Computed values

Within r2SCAN+SOC, the (100) surface plane of HfCa$_2$O$_4$ (space group No. 55) (14.2 Å film) is found to have an electron affinity of 2.99 eV.